bare W(110) slab, tricarbonyl(trimethylenemethane)ruthenium adsorbed on a full inhibitor layer of butanethiol (bound by BuSH → C4H9S* + ½ H2; 6.1 per nm²), less one molecule per cell,, surface cell area 1.48 nm² by transition-state theory on optB88-vdW//r2SCAN+rVV10 (remark: not checked against measurements; the reference layer relaxed to a lower form; with estimated vibrations) → Arrhenius activation energy of molecular desorption at 250 °C 0.63 eV, decadic logarithm of the molecular desorption rate constant in s⁻¹ at 150 °C 10.1, decadic logarithm of the molecular desorption rate constant in s⁻¹ at 250 °C 11.5, decadic logarithm of the molecular desorption rate constant in s⁻¹ at 350 °C 12.5
amorphous MoO3 with 4.1 OH per nm² (a model of molybdenum's native oxide), tetrakis(dimethylamido)hafnium adsorbed on a full inhibitor layer of bis(dimethylamino)dimethylsilane (bound by SiMe2(NMe2)2 + H* → SiC4H12N* + C2H7N; 2.0 per nm²), 1.46 nm² cell by transition-state theory on rev-vdW-DF2//r2SCAN+rVV10 (remark: not checked against measurements; one patch of a glass that a learned potential made; with estimated vibrations) → Arrhenius activation energy of molecular desorption at 250 °C 0.79 eV, decadic logarithm of the molecular desorption rate constant in s⁻¹ at 150 °C 11.0, decadic logarithm of the molecular desorption rate constant in s⁻¹ at 250 °C 12.8
α-cristobalite SiO2(101) with 4.9 single silanols per nm², tricarbonyl(trimethylenemethane)ruthenium adsorbed on a full inhibitor layer of (dimethylamino)trimethylsilane (bound by SiMe3(NMe2) + H* → SiC3H9* + C2H7N; 2.5 per nm²), less one molecule per cell,, 1.63 nm² cell by transition-state theory on rev-vdW-DF2//r2SCAN+rVV10 (remark: not checked against measurements; with estimated vibrations) → Arrhenius activation energy of molecular desorption at 250 °C 0.52 eV, decadic logarithm of the molecular desorption rate constant in s⁻¹ at 150 °C 11.4, decadic logarithm of the molecular desorption rate constant in s⁻¹ at 250 °C 12.6
bare Cu(111) slab, H2O adsorbed on a full inhibitor layer of (dimethylamino)dimethyl(octyl)silane (bound by SiMe2(nOct)(NMe2) → SiC12H28N* + ½ H2; 1.3 per nm²), surface cell area 1.48 nm² by transition-state theory on optB88-vdW//r2SCAN+rVV10 (remark: r2SCAN+rVV10 missed its lab check on layers' densities and losses) → Arrhenius activation energy of molecular desorption at 250 °C 0.23 eV, decadic logarithm of the molecular desorption rate constant in s⁻¹ at 150 °C 11.6, decadic logarithm of the molecular desorption rate constant in s⁻¹ at 250 °C 12.2, decadic logarithm of the molecular desorption rate constant in s⁻¹ at 350 °C 12.5, decadic logarithm of the molecular desorption rate constant in s⁻¹ at 450 °C 12.7
hydroxylated rutile SnO2(110) surface, terminal OH density 4.7 nm⁻² and bridging OH density 4.7 nm⁻², tricarbonyl(trimethylenemethane)ruthenium adsorbed, surface cell area 1.29 nm² by transition-state theory on optB88-vdW//r2SCAN+rVV10 (remark: not checked against measurements; sensitive to the slab's thickness) → Arrhenius activation energy of molecular desorption at 250 °C 0.52 eV, decadic logarithm of the molecular desorption rate constant in s⁻¹ at 150 °C 10.6, decadic logarithm of the molecular desorption rate constant in s⁻¹ at 250 °C 11.8, decadic logarithm of the molecular desorption rate constant in s⁻¹ at 350 °C 12.6
bare Ru(0001) slab, bis(hexafluoroacetylacetonato)copper adsorbed on a full inhibitor layer of aniline (bound by aniline → C6H6N* + ½ H2; 1.9 per nm²), less one molecule per cell,, surface cell area 1.57 nm² by transition-state theory on optB88-vdW//r2SCAN+rVV10 (remark: not checked against measurements; with estimated vibrations) → Arrhenius activation energy of molecular desorption at 250 °C 3.65 eV, decadic logarithm of the molecular desorption rate constant in s⁻¹ at 150 °C -22.2, decadic logarithm of the molecular desorption rate constant in s⁻¹ at 250 °C -13.9, decadic logarithm of the molecular desorption rate constant in s⁻¹ at 350 °C -8.3
bare Rh(111) slab, tricarbonyl(trimethylenemethane)ruthenium adsorbed on a full inhibitor layer of aniline (bound by aniline → C6H6N* + ½ H2; 3.0 per nm²), surface cell area 0.99 nm² by transition-state theory on r2SCAN+rVV10 (remark: not checked against measurements; r2SCAN+rVV10's magnetism here may be an artefact; with estimated vibrations) → Arrhenius activation energy of molecular desorption at 250 °C 0.69 eV, log10 of the prefactor of molecular desorption in s⁻¹ at 250 °C 17.6, decadic logarithm of the molecular desorption rate constant in s⁻¹ at 150 °C 9.3, decadic logarithm of the molecular desorption rate constant in s⁻¹ at 250 °C 10.9, decadic logarithm of the molecular desorption rate constant in s⁻¹ at 350 °C 12.0
bare amorphous HfO2, HfCl4 adsorbed on a full inhibitor layer of aniline (bound by aniline → C6H6N* + H*; 1.7 per nm²), 1.19 nm² cell by transition-state theory on r2SCAN+rVV10 (remark: not checked against measurements; one patch of a glass that a learned potential made; with estimated vibrations) → Arrhenius activation energy of molecular desorption at 250 °C 2.25 eV, log10 of the prefactor of molecular desorption in s⁻¹ at 250 °C 17.1, decadic logarithm of the molecular desorption rate constant in s⁻¹ at 150 °C -9.7, decadic logarithm of the molecular desorption rate constant in s⁻¹ at 250 °C -4.6, decadic logarithm of the molecular desorption rate constant in s⁻¹ at 350 °C -1.1
wurtzite CoO(0001) with 5.7 bridging OH per nm² (a model of cobalt's native oxide), carrying the product of MoO2Cl2 → MoO2Cl* + Cl*, H2 adsorbed, surface cell area 1.40 nm² by transition-state theory on r2SCAN+rVV10 (remark: not checked against measurements) → Arrhenius activation energy of molecular desorption at 250 °C 0.05 eV, log10 of the prefactor of molecular desorption in s⁻¹ at 250 °C 12.8, decadic logarithm of the molecular desorption rate constant in s⁻¹ at 150 °C 12.1, decadic logarithm of the molecular desorption rate constant in s⁻¹ at 250 °C 12.3, decadic logarithm of the molecular desorption rate constant in s⁻¹ at 350 °C 12.3, decadic logarithm of the molecular desorption rate constant in s⁻¹ at 450 °C 12.4
AlN(0001), with NH2 on three in four of the top Al atoms and NH3 on the rest, carrying the product of Mo(cht)(CO)3 → Mo(cht)(CO)2* + CO, H2 adsorbed, 1.00 nm² cell by transition-state theory on ωB97M-V//r2SCAN+rVV10 (remark: not checked against measurements; the polar slab has an unscreened field) → Arrhenius activation energy of molecular desorption at 250 °C 0.01 eV, decadic logarithm of the molecular desorption rate constant in s⁻¹ at 150 °C 12.2, decadic logarithm of the molecular desorption rate constant in s⁻¹ at 250 °C 12.3, decadic logarithm of the molecular desorption rate constant in s⁻¹ at 350 °C 12.3, decadic logarithm of the molecular desorption rate constant in s⁻¹ at 450 °C 12.3
bare TaN(100), cubic phase, distorted, MoCl5 adsorbed on a full inhibitor layer of butylphosphonic acid (bound by BuPO3H2 → PC4H10O3* + ½ H2; 5.2 per nm²), less one molecule per cell,, surface cell area 1.54 nm² by transition-state theory on rev-vdW-DF2//r2SCAN+rVV10 (remark: not checked against measurements; each molecule is taken to wait as the bound ion; its electronic state is in doubt; the adsorbed precursor is ionized, so this holds only at about one per cell; the ideal slab's distortion is peculiar to this cell; the reference layer relaxed to a lower form; with estimated vibrations) → Arrhenius activation energy of molecular desorption at 400 °C 1.77 eV, decadic logarithm of the molecular desorption rate constant in s⁻¹ at 250 °C -0.2, decadic logarithm of the molecular desorption rate constant in s⁻¹ at 400 °C 3.6, decadic logarithm of the molecular desorption rate constant in s⁻¹ at 550 °C 6.0
bare TiN(100), Mo(CO)6 adsorbed on a full inhibitor layer of aniline (bound by aniline → C6H6N* + ½ H2; 4.5 per nm²), less one molecule per cell,, 1.78 nm² cell by transition-state theory on optB88-vdW//r2SCAN+rVV10 (remark: not checked against measurements; its electronic state is in doubt; with estimated vibrations) → Arrhenius activation energy of molecular desorption at 250 °C 0.63 eV, decadic logarithm of the molecular desorption rate constant in s⁻¹ at 150 °C 8.8, decadic logarithm of the molecular desorption rate constant in s⁻¹ at 250 °C 10.3, decadic logarithm of the molecular desorption rate constant in s⁻¹ at 350 °C 11.3
bare Mo(110) slab, MoO2Cl2 adsorbed on a full inhibitor layer of (dimethylamino)dimethyl(3,3,3-trifluoropropyl)silane (bound by SiMe2(C2H4CF3)(NMe2) → SiC7H15NF3* + ½ H2; 2.0 per nm²), surface cell area 1.54 nm² by transition-state theory on r2SCAN+rVV10 (remark: not checked against measurements; the adsorbed precursor is ionized, so this holds only at about one per cell; with estimated vibrations) → Arrhenius activation energy of molecular desorption at 400 °C 0.70 eV, log10 of the prefactor of molecular desorption in s⁻¹ at 400 °C 16.4, decadic logarithm of the molecular desorption rate constant in s⁻¹ at 250 °C 9.6, decadic logarithm of the molecular desorption rate constant in s⁻¹ at 400 °C 11.2, decadic logarithm of the molecular desorption rate constant in s⁻¹ at 550 °C 12.1
bare Pt(111) slab, H2 adsorbed on a full inhibitor layer of 3-hexyne (bound by hexyne → C6H9* + ½ H2; 3.0 per nm²), surface cell area 1.67 nm² by transition-state theory on optB88-vdW//r2SCAN+rVV10 (remark: r2SCAN+rVV10 missed its lab check on layers' densities and losses) → Arrhenius activation energy of molecular desorption at 250 °C 0.01 eV, decadic logarithm of the molecular desorption rate constant in s⁻¹ at 150 °C 12.0, decadic logarithm of the molecular desorption rate constant in s⁻¹ at 250 °C 12.1, decadic logarithm of the molecular desorption rate constant in s⁻¹ at 350 °C 12.1, decadic logarithm of the molecular desorption rate constant in s⁻¹ at 450 °C 12.1
amorphous Al2O3 with 7.2 F per nm², MoCl5 adsorbed, 1.11 nm² cell by transition-state theory on rev-vdW-DF2//r2SCAN+rVV10 (remark: not checked against measurements; includes a rearrangement of the surface; one patch of a glass that a learned potential made; the adsorbed molecule has a nearly broken bond; the slab has a lower form) → Arrhenius activation energy of molecular desorption at 250 °C 1.28 eV, decadic logarithm of the molecular desorption rate constant in s⁻¹ at 150 °C 2.5, decadic logarithm of the molecular desorption rate constant in s⁻¹ at 250 °C 5.4, decadic logarithm of the molecular desorption rate constant in s⁻¹ at 350 °C 7.4, decadic logarithm of the molecular desorption rate constant in s⁻¹ at 450 °C 8.8
amorphous InGaZnO4 surface with an OH density of 6.9 nm⁻², tetrakis(tert-butoxo)hafnium adsorbed, surface cell area 2.33 nm² by transition-state theory on r2SCAN+rVV10 (remark: not checked against measurements; includes a rearrangement of the surface; one patch of a glass that a learned potential made; the adsorbed molecule has a nearly broken bond; the slab has a lower form) → Arrhenius activation energy of molecular desorption at 250 °C 2.67 eV, log10 of the prefactor of molecular desorption in s⁻¹ at 250 °C 22.6, decadic logarithm of the molecular desorption rate constant in s⁻¹ at 150 °C -9.2, decadic logarithm of the molecular desorption rate constant in s⁻¹ at 250 °C -3.1, decadic logarithm of the molecular desorption rate constant in s⁻¹ at 350 °C 1.0, decadic logarithm of the molecular desorption rate constant in s⁻¹ at 450 °C 3.9
(0001)-oriented β-Si3N4 surface functionalized with chlorine at 6.0 atoms/nm² and NH at 6.0 groups/nm², bis(ethylcyclopentadienyl)ruthenium adsorbed, surface cell area 1.50 nm² by transition-state theory on HSE06-D3(BJ)//r2SCAN+rVV10 (remark: not checked against measurements) → Arrhenius activation energy of molecular desorption at 250 °C 0.57 eV, decadic logarithm of the molecular desorption rate constant in s⁻¹ at 150 °C 10.3, decadic logarithm of the molecular desorption rate constant in s⁻¹ at 250 °C 11.6, decadic logarithm of the molecular desorption rate constant in s⁻¹ at 350 °C 12.5, decadic logarithm of the molecular desorption rate constant in s⁻¹ at 450 °C 13.1
bare (001) face of TiSi2 in the C54 structure (Strukturbericht notation), H2O adsorbed on a full inhibitor layer of ethanol (bound by EtOH → C2H5O* + H*; 5.1 per nm²), surface cell area 1.57 nm² by transition-state theory on optB88-vdW//r2SCAN+rVV10 (remark: r2SCAN+rVV10 missed its lab check on layers' densities and losses; the reference surface relaxed to a lower form; the slab has a lower form) → Arrhenius activation energy of molecular desorption at 250 °C 0.33 eV, decadic logarithm of the molecular desorption rate constant in s⁻¹ at 150 °C 11.7, decadic logarithm of the molecular desorption rate constant in s⁻¹ at 250 °C 12.5, decadic logarithm of the molecular desorption rate constant in s⁻¹ at 350 °C 13.0
(0001)-oriented hexagonal La2O3 with a hydroxyl-terminated surface carrying 10.0 OH sites per nm², bis(ethylcyclopentadienyl)ruthenium adsorbed on a full inhibitor layer of butanethiol (bound by BuSH + OH* → C4H9S* + H2O; 5.8 per nm²), less one molecule per cell,, surface cell area 1.20 nm² by transition-state theory on rev-vdW-DF2//r2SCAN+rVV10 (remark: not checked against measurements; the slab has a lower form; the surface has many forms, and lower ones may exist; with estimated vibrations) → Arrhenius activation energy of molecular desorption at 250 °C 0.62 eV, decadic logarithm of the molecular desorption rate constant in s⁻¹ at 150 °C 10.9, decadic logarithm of the molecular desorption rate constant in s⁻¹ at 250 °C 12.3
non-crystalline RuO2 skin on Ru(0001) carrying 3.8 OH groups per nm² (native oxide of ruthenium, modelled), bis(ethylcyclopentadienyl)ruthenium adsorbed on a full inhibitor layer of butylphosphonic acid (bound by BuPO3H2 + OH* → PC4H10O3* + H2O; 3.8 per nm²), surface cell area 1.57 nm² by transition-state theory on optB88-vdW//r2SCAN+rVV10 (remark: not checked against measurements; its electronic state is in doubt; one patch of a glass that a learned potential made; with estimated vibrations) → Arrhenius activation energy of molecular desorption at 250 °C 1.01 eV, decadic logarithm of the molecular desorption rate constant in s⁻¹ at 150 °C 6.2, decadic logarithm of the molecular desorption rate constant in s⁻¹ at 250 °C 8.5, decadic logarithm of the molecular desorption rate constant in s⁻¹ at 350 °C 10.0
bare Co(0001), bis(ethylcyclopentadienyl)ruthenium adsorbed on a full inhibitor layer of bis(dimethylamino)dimethylsilane (bound by SiMe2(NMe2)2 → SiC6H17N2* + ½ H2; 0.7 per nm²), 1.47 nm² cell by transition-state theory on optB88-vdW//r2SCAN+rVV10 (remark: not checked against measurements; with estimated vibrations) → Arrhenius activation energy of molecular desorption at 250 °C 1.07 eV, decadic logarithm of the molecular desorption rate constant in s⁻¹ at 150 °C 5.4, decadic logarithm of the molecular desorption rate constant in s⁻¹ at 250 °C 7.9, decadic logarithm of the molecular desorption rate constant in s⁻¹ at 350 °C 9.5